{"compound": "Fe2PdNi2", "space_group": "P4/mbm", "method": "MACE-MPA-0 (machine-learned potential)", "stiffness matrix element C44 [GPa]": 78.48, "Poisson's ratio (Voigt–Reuss–Hill average)": 0.320, "speed of sound (longitudinal, polycrystalline) [km/s]": 5.379, "polycrystalline transverse sound velocity [km/s]": 2.769, "θ_D^el [K]": 395.7}
{"compound": "Ga2Au2Y(100) surface", "space_group": "#129", "system": "8.5 Å thin film", "method": "r²SCAN", "mean distance to the closest neighbouring atom [Å]": 2.682, "vertical distance between the film's topmost and bottommost nuclei [Å]": 8.089, "min. internuclear distance [Å]": 2.566}
{"compound": "Zn3Au2PdZr3(10-10) surface", "space_group": "#189", "system": "19.3 Å thin film", "method": "optB88-vdW", "remark": "doubtful: it includes the strain energy of another functional's geometry", "surface energy γ [J/m2]": 1.91}
{"compound": "ZrV2O7", "space_group": "Pa-3", "system": "Ta substituting for V, 1 in 8", "method": "r2SCAN+D3(BJ)-ATM", "computed widest band gap in the vicinity of the Fermi level [eV]": 2.988, "computed energy gap between occupied and unoccupied states [eV]": 2.988, "observed": "undoped ZrV2O7 (Pa-3): optical gap = 2.05 eV (ceramic, 298 K, UV-vis absorption)"}
{"compound": "Zn3HgCd2S6", "space_group": "#156", "system": "Ga(Zn) defect (site 1 of 3), substituted fraction x = 1/12", "method": "DFT-LDA", "remark": "doubtful", "net magnetic moment of the simulation cell (spin only) [μ_B]": 0.474, "largest local spin magnetic moment μ_spin [μ_B]": 0.100}
{"compound": "wolframite-type VInO4", "system": "Hg(In) defect, substituted fraction x = 1/4", "method": "r²SCAN", "net magnetic moment of the simulation cell (spin only) [μ_B]": 1, "largest local spin magnetic moment μ_spin [μ_B]": 0.154}
{"compound": "TiTaW2", "space_group": "F-43m", "method": "HSE", "remark": "doubtful: it includes the strain energy of another functional's geometry", "E_form [eV/atom]": 0.01}
{"compound": "EuAl2Ge2", "space_group": "P-3m1", "system": "(11-20) surface, 8.4 Å film", "method": "HSE", "remark": "doubtful", "computed VBM–CBM gap [eV]": 0.27}
{"compound": "AlZn2PdPt2Ti3(010) surface", "space_group": "#38", "system": "19.3 Å thin film", "method": "DFT-LDA", "remark": "doubtful: it includes the strain energy of another functional's geometry", "surface energy γ [J/m2]": 2.76}
{"compound": "Ba2SiO4(010) surface", "space_group": "#11", "system": "5.7 Å thin film", "method": "r2SCAN+D4", "surface energy γ [J/m2]": 0.67}
{"compound": "CdLiAgSiS4", "space_group": "#82", "method": "GW (G₀W₀@r2SCAN)", "median optical transition energy [eV]": 7.698}
{"compound": "PtSrO3(110) surface", "space_group": "#63", "system": "6.1 Å thin film", "method": "GGA-PBEsol", "surface energy γ [J/m2]": 1.34}
{"compound": "TaNb2Ge2", "space_group": "P4/mbm", "method": "BEEF-vdW", "DOS near E_F (about ±0.2 eV) [states/eV per atom]": 0.588}
{"compound": "FeSb2O6", "space_group": "#136", "method": "HSE", "computed VBM–CBM gap [eV]": 0.00}
{"compound": "PbI2", "space_group": "#156", "system": "2D sheet, 3 ML", "method": "DFT-LDA", "E_vac − E_CBM [eV]": 4.22}
{"compound": "V2WMoTe8", "space_group": "P3m1", "system": "neutral Te vacancy (site 7 of 8), 48-atom cell", "method": "r²SCAN", "remark": "doubtful: the moment doesn't fit the electron count, so bands are partly filled on this k-mesh", "computed energy gap between occupied and unoccupied states [eV]": 0.000}